First-principles data

F-adsorbed Al(110) (θ = 26.7 F/nm², initially adsorbate-free surface), 0.90 nm² cell by r²SCAN+rVV10 (remark: a rebuilt layer, which a real surface needn't reach; from a provisional projection) => ICOHP prior to modification, averaged over the intact Al–Al back bonds of a lifted surface Al that ends up bound to 6 added F -2.69 eV, mean ICOHP of unbroken backbonds to Al after surface modification (lifted surface Al bound to 6 of the added F atoms) -0.73 eV
structurally rearranged fluorine-bearing amorphous Al2O3 that has adsorbed 0.9 HF molecules per square nanometer, 1.11 nm² cell by r²SCAN+rVV10 (remark: a rebuilt layer, which a real surface needn't reach; from a provisional projection; one patch of a glass that a learned potential made) => ICOHP_avg,before of retained O–Al back bonds for surface O that ends up bonded to 1 added H -5.59 eV, mean ICOHP of the intact O–Al back bonds after modification, for surface O bonded to 1 added H -5.53 eV
initially bare NiAl(110), after adsorbing 13.0 Br per nm², 0.92 nm² cell by r²SCAN+rVV10 (remark: a rebuilt layer, which a real surface needn't reach; from a provisional projection) => ICOHP_avg,before of retained Ni–Al back bonds for surface Ni that ends up bonded to 1 added Br -1.55 eV, mean ICOHP of the intact Ni–Al back bonds after modification, for surface Ni bonded to 1 added Br -1.59 eV
RuAl(110) slab, initially bare, with I surface coverage of 1.0 atoms per square nanometre, 1.00 nm² cell by r²SCAN+rVV10 (remark: from a provisional projection; its electronic state is in doubt; r2SCAN+rVV10's magnetism here may be an artefact) => ICOHP_avg,before of retained Ru–Al back bonds for surface Ru that ends up bonded to 1 added I -1.94 eV, mean ICOHP of the intact Ru–Al back bonds after modification, for surface Ru bonded to 1 added I -1.84 eV